Computed values

Formula & Space group & Case & Method & Remark & Result \\
\hline
tetragonal Ba1 Cu2 Ge2 La1 & P4mm & - & DFT-r2SCAN & - & phonon-induced electrical resistivity parallel to the basal plane at 300 K 37.60 μΩ cm; 300 K lattice-scattering resistivity along c 556.0 μΩ cm; electron-phonon coupling strength λ 0.335; electron mean free path λ (300 K) 5.933 nm \\
SrAgAl6 & P4/mmm & - & DFT-PBEsol & - & E$_{form}$ -0.16 eV atom⁻¹ \\
cubic Li1 Lu1 Pd1 Sn1 & F$\bar{4}$3m & - & MACE-MPA-0 (machine-learned potential) & - & minimum optical phonon frequency ω$_{min}$ at the Γ point (imaginary modes negative) 120.0 1/cm \\
BaMg2S3 & Immm & - & DFT-HSE06 & - & calculated electronic band gap 2.85 eV \\
rhombohedral ordered GaP$_{0.8}$As$_{0.2}$ & R3m & - & DFT-r2SCAN & - & reciprocal of the direction-averaged inverse hole effective mass 0.227 m0 \\
rhombohedral Hf2 Mg3 & R$\bar{3}$m & - & TM & - & volume per atom 22.1 A^3/atom \\
monoclinic ordered SiS$_{0.5}$Te$_{1.5}$ & Cm & - & r2SCAN+D3(BJ) & - & volume per atom 33.1 A^3/atom \\
Zr3Te & Pm-3m & on the lattice of Ti3Te & DFT-r2SCAN & - & mean nearest-neighbor separation 2.919 Å; average Zr-site bond length (12 nearest neighbors) 2.919 Å \\
orthorhombic ordered AlP$_{0.2}$As$_{0.6}$Sb$_{0.2}$ & Imm2 & - & BLYP & - & volume per atom 25.2 A^3/atom \\
Cd4SSeTe2 & R3m & -1% biaxial strain in the (0001) plane & DFT (LDA) & - & volume per atom 29.3 A^3/atom \\
tetragonal ordered AlAs$_{0.8}$Sb$_{0.2}$ & I$\bar{4}$m2 & - & DFT-PBEsol & - & incompressibility 68 GPa \\
trigonal Ni2 Sn3 & P$\bar{3}$m1 & - & MACE-MPA-0 (machine-learned potential) & - & volume per atom 19.4 A^3/atom \\
tetragonal O10 Pb4 Zr3 & I4/mmm & - & DFT-HSE06 & - & calculated direct band gap 3.134 eV \\
tetragonal Cr1 Rh2 Sn1 & I4/mmm & [110] axis strained uniaxially by +2% & DFT (LDA) & - & calculated electronic band gap 0.00 eV \\
SrLaAuS3 & Cmcm & - & DFT-HSE06 & - & calculated electronic band gap 2.53 eV \\
orthorhombic B2 Fe1 Ti1 & Amm2 & - & DFT-r2SCAN & without LO-TO splitting & maximum zone-center phonon frequency (no LO-TO splitting) 827 1/cm \\
hexagonal C1 N4 Ta3 Ti2 & P$\bar{6}$m2 & - & DFT-PBEsol & - & density of electronic states g(E) within roughly 0.2 eV on either side of the Fermi level 0.548 states/eV per atom; spin polarization ratio near the Fermi energy 6.56 %; largest local spin magnetic moment μ$_{spin}$ 0.115 Bohr magnetons \\
NbMoRhAl5 & Pmm2 & - & TPSS & - & calculated electronic band gap 0.00 eV \\
BiSAt & P21/m & - & HSE06+D3(BJ) & - & minimum optical phonon frequency ω$_{min}$ at the Γ point (imaginary modes negative) 41.10 1/cm \\
trigonal H6 Li1 Na2 Rh1 & P$\bar{3}$m1 & (0001) in-plane biaxial strain of +1.6% & PET-MAD-S 1.6 (machine-learned potential) & - & E$_{strain}$ 1.099 meV atom⁻¹; average in-plane stress (tensile positive) 0.894 GPa \\
AgAlGeS4 & I-4 & - & DFT-HSE06 & - & a-axis lattice constant 5.772 Å; lattice parameter c 9.669 Å; calculated density 3.461 g/cm3; mean nearest-neighbor separation 2.279 Å \\
trigonal Ir1 Ru1 & P3m1 & - & DFT-r2SCAN & - & a-axis lattice constant 2.693 Å; lattice parameter c 13.24 Å; calculated density 17.56 g/cm3; mean nearest-neighbor separation 2.668 Å \\
Rh2In2Sn & P-3m1 & +1.5% biaxial strain in the (0001) plane & DFT-r2SCAN & - & a-axis lattice constant 4.526 Å; lattice parameter c 5.493 Å; calculated density 9.442 g/cm3; mean nearest-neighbor separation 2.731 Å; shortest Rh–X distance (X in the first shell) 2.728 Å; longest Rh–neighbour distance in the first coordination sphere 3.045 Å \\
tetragonal ordered Na$_{0.5}$Li$_{0.5}$ScSe$_{2}$ & I$\bar{4}$ & - & DFT-r2SCAN & - & CBM effective mass 1.47 m0 \\
Ba2AgAs & R3m & - & WC & - & reciprocal of the direction-averaged inverse hole effective mass 0.811 m0 \\
monoclinic C3 S1 Se2 Y6 & C2/m & pressurized to 3 GPa & DFT-HSE06 & - & volume per atom 19.2 A^3/atom \\
tetragonal Hf4 Pd1 Pt1 & P4/mmm & - & DFT-PBEsol & - & density of electronic states g(E) within roughly 0.2 eV on either side of the Fermi level 0.532 states/eV per atom \\
NaLi2Nb3O6 & Cm & - & DFT-r2SCAN & - & avg. distance from Li to its 6 NNs 2.200 Å; avg. distance from Na to its 6 NNs 2.241 Å \\
trigonal F6 In1 Sb1 V1 & P3 & - & r2SCAN+rVV10 & - & CBM effective mass 0.77 m0 \\
rhombohedral ordered Mg$_{0.2}$Cd$_{0.4}$Zn$_{0.4}$Te & R3m & - & DFT-PBEsol & - & minimum optical phonon frequency ω$_{min}$ at the Γ point (imaginary modes negative) 22.17 1/cm \\
CsCu2RhCl6 & R-3 & at 6 GPa & DFT-r2SCAN & without LO-TO splitting & maximum zone-center phonon frequency (no LO-TO splitting) 342 1/cm \\
monoclinic Ca3 O4 Zn1 & Pm & - & DFT-PBEsol & doubtful & reciprocal of the direction-averaged inverse hole effective mass 1.577 m0 \\